We ran PBEsol ΔSCF on r2SCAN+rVV10 geometries on a Cl atom (in Cl2HHfO; bonded to Hf; accepting an H bond from O; one of 2 alike) of the adsorbed product of the step O-HfCl3* + H2O → O-HfCl2(OH)* + HCl (earlier: HfCl4 binds at O-H and loses Cl as HCl) on a-InGaZnO4 (6.9 OH/nm²) (surface concentration Γ = 0.86 nm⁻²) (remark: not checked against measurements; one small patch, and a learned potential made the glass; the surface is metastable, as it has a lower form; the product may have lower forms) and found that its Cl 2p3/2 BE shift (reference: Cl attached to Hf in HfCl4 vapor) is -3.56 eV.
We ran optB88-vdW//rev-vdW-DF2 on the surface reaction IrO(ads) → Ir(ads) + O(ads) on Ir(100) (remark: the same calculation in rev-vdW-DF2 missed its lab check; a much lower path may exist) and found that its energy barrier for the surface reaction from the adsorbed initial state is 1.64 eV.
When Bi on Ga's site in zinc-blende GaAs [F-43m] (charge 0, atom: As with 3 Ga at 2.42 to 2.43 Å and 1 Bi at 2.79 Å, 2.8 Å from the defect) is calculated with HSE06 ΔSCF on r2SCAN geometries (remark: such values missed their lab check; one k-point can split like atoms by about 0.3 eV), the As 3d core-level shift (CLS) referenced to the ideal bulk crystal is -0.40 eV.
When the etch step *AlF + *O + HF(g) + HF(g) → *AlF-F + *O-H + HF(g) (HF splitting its H-F bond over AlF and O, with a second HF as the proton's relay) on amorphous Al2O3 with 7.2 F per nm² (at a site with one Al that starts bonded to F at 1.78, O at 1.80, O at 1.88, O at 1.88 and O at 1.88 Å, 1.11 nm² cell) is calculated with HSE06-D3(BJ)//r2SCAN+rVV10 (remark: not checked against measurements; a higher saddle may lie on the way; a lower path may exist; one patch of a glass that a learned potential made; one site of one small amorphous model; the surface is metastable, as it has a lower form), the activation energy from the adsorbed state is 0.61 eV, the saddle-point energy relative to the separated-reactant asymptote is -1.37 eV and the Ea,rev (from adsorbed products) is 0.39 eV.
When acidic Si–N hydrolysis (cluster: SiF3-NHSi(CH3)3, model for: SiCN, etchant: aq. H3O⁺) (associative pathway, 3 additional explicit waters, etchant concentration 1 mol/L) is calculated with LC-ωPBE-D3(BJ)/SMD//B3LYP-D4 (remark: this method missed its lab check; probably too high, as the hydronium must stay beside the bond), the ΔG of the reactant complex vs. separated reactants (25 °C) is 35.0 kJ/mol, the G_rel of the 1st intermediate (adduct, T = 25 °C, referenced to separated reactants) is 53.6 kJ/mol, the free energy of intermediate 2 (an adduct) with respect to the isolated reactants at 25 °C is 0.9 kJ/mol, the Gibbs energy ΔG of transition state 3 (hydrogen transfer step) with respect to infinitely separated reactants at 25 °C is 8.5 kJ/mol, the Int3 adduct free energy vs. free reactants (25 °C) is -8.0 kJ/mol and the G_TS4 − ΣG(isolated reactants) at 25 °C (cleavage of the Si–N bond and transfer of H) is 41.5 kJ/mol.
We ran ωB97M-V/SMD//B3LYP-D4 on SiH(OH)2-NHSiH3 + HO2⁻ (O-O intact) in aqueous solution, Si-N bond cleavage (silicon nitride cluster model) (associative pathway, 3 additional explicit waters, etchant concentration 1 mol/L) (remark: this method missed its lab check; the change with temperature is unreliable; ωB97M-V's Si-N barriers are far below those from measured etch rates) and found that its ΔG‡ at 80 °C (maximum rise in G from the reactants or any prior minimum) is 37.4 kJ/mol and its log10 of the per-bond transition state theory rate in s⁻¹ at 80 °C in 1 M etchant is 7.3.
When IrCl(CO)3 + SiH2Cl2 → Ir(SiH2Cl)Cl2(CO)3 (gas phase, oxidative addition) is calculated with ωB97X-D3(BJ), the net charge on the Ir atom in reactant 1 by Hirshfeld partitioning is 0.00 e, the reacting Si-Cl bond distance in reactant 2 is 2.04 Å, the Mayer bond index for the Si-Cl bond that reacts in the second reactant is 1.18 and the Hirshfeld (stockholder) charge of silicon in the second reactant is 0.35 e.
When the dissociation of SiI2N(C(CH3)(NCH(CH3)2))(CH(CH3)2)* into SiIN(C(CH3)(NCH(CH3)2))(CH(CH3)2)* and I* on Co/Si-terminated CoSi2(110) is calculated with harmonic transition-state theory on RPBE//rev-vdW-DF2 (remark: the saddle has no imaginary mode on a rigid slab), the base-10 logarithm of the forward reaction rate constant in s⁻¹ at 200 °C is 8.3, the base-10 logarithm of the forward reaction rate constant in s⁻¹ at 300 °C is 9.1, the base-10 logarithm of the forward reaction rate constant in s⁻¹ at 400 °C is 9.6 and the 300 °C reverse rate constant per site at unit coverages, log10(k/s⁻¹) is 6.1.
When W_Si in 3C-SiC [F-43m, #216] (3C polytype, charge +1, spin 1/2, about D2d symmetry, nucleus: W with 4 C at 1.99 Å, part of the defect and with the most spin) is calculated with PBEsol on HSE06 geometries (remark: transition-metal guests' couplings missed their lab check; not a gapped ground state in this method; the orbital term is left out, and may be large; the isotropic part lacks core polarization), the axial hyperfine parameter b for ¹⁸³W (with A∥ = a + 2b) is -19.2 MHz.
When the gas-phase dissociative electron attachment e⁻ + SbCl2(NEt2) → SbCl(NEt2) + Cl⁻ is calculated with B2GP-PLYP-D3(BJ)//ωB97X-D3(BJ) (remark: not checked against measurements), the thermochemical threshold Eth(0 K) is -0.04 eV.
When a Ga atom (neighbours O at 1.84, 1.89, 1.89, 1.93 and 2.23 Å; nearest metal Ga at 2.86 Å; 3.77 Å from the defect) at an O vacancy (charge +2; the missing O was bonded to 3 Ga; nearest metals Ga at 2.1 Å, Ga at 2.6 Å, Ga at 2.7 Å, Ga at 2.9 Å and Ga at 3.8 Å) in amorphous gallium-zinc oxide (5:1 Ga:Zn) is calculated with HSE06 ΔSCF on r2SCAN geometries (remark: not checked against measurements; a learned potential made the glass; includes a lasting rearrangement of the glass; without the cell's charged background, about 0.2 eV higher per unit of positive charge), the Ga 2p BE shift vs. mean Ga BE of the defect-free film is 0.09 eV.
We ran rev-vdW-DF2 on an ordered monolayer of the carboxylic acid C8H8O2 (R-COOH → RCOO* + ½ H2, R = benzyl) on pristine (100) face of TiN (coverage 3.2 molecules nm⁻², 2 per surface cell) (remark: this kind of calculation missed its lab check) and found that its d_SAM (top uncoated-surface atom to top adsorbate atom, excl. H) is 6.3 Å.